First-principles data

r²SCAN gives a neutral Ti vacancy (16-fold site) in Ti4V9 (space group R-3m) (52-atom cell, Ti-rich) a defect formation enthalpy ΔHf of 4.04 eV. r²SCAN predicts that monoclinic YLuSi2 (space group Pm, #6) has a mass density of 6.388 g/cm^3, a mean distance to the closest neighbouring atom of 2.698 Å, an average nearest-neighbor distance around Y (CN = 7) of 2.970 Å and an average nearest-neighbor distance around Lu (CN = 7) of 2.963 Å. HSE06 gives orthorhombic Ti3Ir2NiGa2Si (space group Amm2, #38) a mixing enthalpy with respect to P-62m Ti3Ir2NiGa3 and P-62m Ti3Ir2NiSi3 of -18.93 meV per atom. r²SCAN gives monoclinic ordered Cu2ZnSi0.5Ge0.5S4 (space group C2, #5) an electron effective mass of 0.26 m_0. LDA predicts that neutral H at an interstitial site in rhombohedral SnGe6 (space group R-3m, #166) (42-atom host supercell, Ge-rich regime) (remark: doubtful: it includes the strain energy of another functional's geometry) has a defect formation enthalpy ΔHf of 0.80 eV. r²SCAN gives a Sr dopant on a Na site in monoclinic ordered CsNa0.5Li1.5As (space group Pm, #6) (site fraction 1/4) a lattice constant a of 7.147 Å, a cell length b of 4.611 Å, a cell parameter along the c axis of 7.441 Å, a mean dopant–neighbour distance over the 6 closest atoms of 3.078 Å and a relative change in mean atomic volume of 6.446 %. PBEsol gives In substituting for Ga in SrCaPdGa (space group C2) (1 in 7) an electronic density of states near the Fermi level (within about 0.4 eV) of 0.636 states/eV per atom. rev-vdW-DF2 gives orthorhombic W3S4TeSe (space group Imm2, #44) (remark: doubtful: the gap is so narrow that the bands may be inverted) an electron effective mass of 0.44 m_0.